DFT-LDA run on wurtzite GaN co-doped with Li (16.7% of cation sites) and Ta (16.7% of cation sites), stress-free, one quasi-random Ga32Li8Ta8N48 cell (remark: the same calculation in r2SCAN+rVV10 missed its lab check; the gap is narrow, which makes responses unsure) finished: ε∞ (E ⊥ c) = 7.04, high-frequency dielectric constant parallel to the c axis = 7.57
DFT-LDA run on w-ZnO:Cd with Cd at 8.33% of cation sites, (0001) film at -3% biaxial strain, one quasi-random Zn44Cd4O48 cell (remark: the same calculation in r2SCAN+rVV10 missed its lab check; the gap is narrow, which makes responses unsure) finished: ε∞ (E ⊥ c) = 5.47, high-frequency dielectric constant parallel to the c axis = 5.63
r²SCAN run on wurtzite GaN co-doped with Sr (8.33% of cation sites) and Zr (8.33% of cation sites), stress-free, one quasi-random Ga40Sr4Zr4N48 cell (remark: the same calculation in r2SCAN+rVV10 missed its lab check) finished: ε∞ (E ⊥ c) = 5.84, high-frequency dielectric constant parallel to the c axis = 6.02
HSE run on wurtzite GaN co-doped with Ca (8.33% of cation sites) and Nb (4.17% of cation sites), stress-free, one quasi-random Ga42Ca4Nb2N48 cell (remark: the same calculation in r2SCAN+rVV10 missed its lab check) finished: ε∞ (E ⊥ c) = 5.28, high-frequency dielectric constant parallel to the c axis = 5.41
DFT-LDA run on wurtzite-type Zn0.67Mg0.33O containing In at 4.17% of cation sites and charge-balancing cation vacancies at 2.08% of cation sites, stress-free, one quasi-random Zn29Mg16In2O48 cell (remark: the same calculation in r2SCAN+rVV10 missed its lab check) finished: ε∞ (E ⊥ c) = 4.04, high-frequency dielectric constant parallel to the c axis = 4.13